DFT (PBEsol) run on TaC (space group P-6m2), on the lattice of TaN finished: softest optical mode frequency at q = 0 (negative if unstable) = 536.5 cm-1
MACE-MPA-0 (machine-learned potential) run on Sr2RuPbO6 (space group I4/m) finished: softest optical mode frequency at q = 0 (negative if unstable) = -110.4 cm-1
SevenNet-0 (machine-learned potential) run on AuAg7InSn (space group Pm) finished: softest optical mode frequency at q = 0 (negative if unstable) = 28.22 cm-1
CHGNet 0.3.0 (machine-learned potential) run on IrWO5 (space group Amm2) finished: softest optical mode frequency at q = 0 (negative if unstable) = -76.66 cm-1
PET-MAD-S 1.6 (machine-learned potential) run on TaHfPt2Te8 (space group P2/m) (remark: doubtful: it relaxed to a cell whose proportions differ from the given one's by over 8%) finished: softest optical mode frequency at q = 0 (negative if unstable) = -72.87 cm-1
DFT (PBE) run on zinc-blende silver chloride, +3% uniaxial strain along [110] finished: softest optical mode frequency at q = 0 (negative if unstable) = 110.6 cm-1
WC run on Li2TaSe2 (space group P-4m2) finished: softest optical mode frequency at q = 0 (negative if unstable) = 60.69 cm-1
MACE-MPA-0 (machine-learned potential) run on VSi (space group Cmmm) finished: softest optical mode frequency at q = 0 (negative if unstable) = 19.89 cm-1
r2SCAN meta-GGA run on BaHgSe2 (space group R-3m) finished: softest optical mode frequency at q = 0 (negative if unstable) = 51.40 cm-1
PET-OMat-S (machine-learned potential) run on K3SbBi2O9 (space group P4/mmm) finished: softest optical mode frequency at q = 0 (negative if unstable) = 61.13 cm-1
MACE-MPA-0 (machine-learned potential) run on Pb2ScTaO6 (lead scandium tantalate) (space group Pmm2) finished: softest optical mode frequency at q = 0 (negative if unstable) = -75.14 cm-1
DFT (PBEsol) run on D022-TiGa3 finished: softest optical mode frequency at q = 0 (negative if unstable) = 118.8 cm-1
PET-MAD-S 1.6 (machine-learned potential) run on GaBPSb (space group P3m1) finished: softest optical mode frequency at q = 0 (negative if unstable) = 84.41 cm-1
rev-vdW-DF2 run on WSeTe (space group P-3m1), +1% biaxial strain in the (0001) plane finished: softest optical mode frequency at q = 0 (negative if unstable) = 22.29 cm-1
DFT (PBE) run on PtGe (space group P213) finished: softest optical mode frequency at q = 0 (negative if unstable) = 39.55 cm-1
DFT (PBE) run on TaW2Mo (space group P2/m) finished: softest optical mode frequency at q = 0 (negative if unstable) = 142.2 cm-1
DFT (PBEsol) run on Zn3SSe2 (space group I-4m2) finished: softest optical mode frequency at q = 0 (negative if unstable) = 61.26 cm-1
SevenNet-l3i5 (machine-learned potential) run on YGa2AlN4 (space group R3m) finished: softest optical mode frequency at q = 0 (negative if unstable) = 43.20 cm-1
DFT-LDA run on ordered Ga0.5Al0.5Bi (space group P-4m2), -1% uniaxial strain along [001] finished: softest optical mode frequency at q = 0 (negative if unstable) = 34.90 cm-1
SevenNet-0 (machine-learned potential) run on CdMnTi2O6 (space group R3) finished: softest optical mode frequency at q = 0 (negative if unstable) = 111.5 cm-1
DFT (PBE) run on LiPd2As (space group Fm-3m) finished: softest optical mode frequency at q = 0 (negative if unstable) = 101.6 cm-1
DFT (PBE) run on TaAs (space group I41md) finished: softest optical mode frequency at q = 0 (negative if unstable) = 120.7 cm-1
r2SCAN meta-GGA run on Co2P (dicobalt phosphide) (space group Fm-3m), +2.25% biaxial strain in the (001) plane finished: softest optical mode frequency at q = 0 (negative if unstable) = 281.4 cm-1
DFT (PBE) run on In2AlSb3 (space group Imm2), on the lattice of Ga2AlSb3 finished: softest optical mode frequency at q = 0 (negative if unstable) = 28.13 cm-1